CrH2Cl6 [C2/c] by r2SCAN+U+rVV10 → mean electron effective mass 12.00 electron masses
monoclinic NaHgMnCl5 [C2/c, No. 15] by r2SCAN+U+rVV10 → mean electron effective mass 0.64 electron masses
AgPbSF [P4/nmm] by r2SCAN → mean electron effective mass 0.94 electron masses
chalcopyrite BeSiN2 [I-42d, No. 122] by r2SCAN → mean electron effective mass 0.36 electron masses
C10H10ClFN2OS [P-1] by r2SCAN+rVV10 → mean electron effective mass 8.70 electron masses
Ba8SrSb6 [R-3] by r2SCAN+rVV10 → mean electron effective mass 0.41 electron masses
monoclinic Sr2UP3 [C2/m, No. 12] by r2SCAN+rVV10 → mean electron effective mass 7.00 electron masses
orthorhombic YCuO3 [Pnma, No. 62] by r2SCAN → mean electron effective mass 1.50 electron masses
orthorhombic RbK2CrO4 [Fmm2, No. 42] by r2SCAN+U → mean electron effective mass 6.20 electron masses
Ca4ZrN4 [P-1] by r2SCAN → mean electron effective mass 0.47 electron masses
orthorhombic BiCuNiSe3 [P2_12_12_1, No. 19] by r2SCAN → mean electron effective mass 0.46 electron masses
KLuS2 [P63/mmc] by r2SCAN+rVV10 → mean electron effective mass 0.54 electron masses
trigonal AcNiPuO6 [P312, No. 149] by r2SCAN+U → mean electron effective mass 32.00 electron masses
trigonal Ba2Cd2O2TeSe [P3m1, No. 156] by r2SCAN+rVV10 → mean electron effective mass 0.25 electron masses
orthorhombic MgSn3Cl8 [C222, No. 21] by r2SCAN+rVV10 → mean electron effective mass 0.41 electron masses
monoclinic C8H10BaN2O7 [C2/c, No. 15] by r2SCAN+rVV10 → mean electron effective mass 1.90 electron masses
trigonal Y6ZnGe2S14 [P3, No. 143] by r2SCAN → mean electron effective mass 0.79 electron masses
monoclinic Na3AgHf2Se6 [C2/m, No. 12] by r2SCAN → mean electron effective mass 0.82 electron masses
trigonal K2Ga2As2O7 [P-3m1, No. 164] by r2SCAN → mean electron effective mass 1.70 electron masses
triclinic Ba11Ta6S26 [P1, No. 1] by r2SCAN+rVV10 → mean electron effective mass 0.61 electron masses
orthorhombic La4O4(PO4)Cl [Pmn2_1, No. 31] by r2SCAN → mean electron effective mass 1.50 electron masses
triclinic C18H13N5 [P-1, No. 2] by r2SCAN+rVV10 → mean electron effective mass 7.00 electron masses
monoclinic C8H8Br2CoN2S2 [C2/c, No. 15] by r2SCAN+rVV10 → mean electron effective mass 5.00 electron masses
monoclinic NH4Y(C2O4)(SO4)·H2O [P2_1/c, No. 14] by r2SCAN+rVV10 → mean electron effective mass 3.80 electron masses